First-principles data

In0.5625Al0.25Ga0.1875As/Al0.5625Ga0.4375As0.4375Sb0.5625 on InP(001) by HSE06+SOC → conduction band offset ΔEc (positive if lower in In₀.₅₆₂₅Al₀.₂₅Ga₀.₁₈₇₅As) 0.833 eV, valence band offset ΔEv (positive if lower in Al₀.₅₆₂₅Ga₀.₄₃₇₅As₀.₄₃₇₅Sb₀.₅₆₂₅) -0.366 eV, theoretical band gap Eg of In₀.₅₆₂₅Al₀.₂₅Ga₀.₁₈₇₅As 0.981 eV, theoretical band gap Eg of Al₀.₅₆₂₅Ga₀.₄₃₇₅As₀.₄₃₇₅Sb₀.₅₆₂₅ 1.449 eV
Si-ended RuSi(111) covered by Bi(0001) by r2SCAN+rVV10 → work of interfacial separation per unit area 0.75 J/m^2, contact angle 0 deg, interfacial spacing d 2.29 angstrom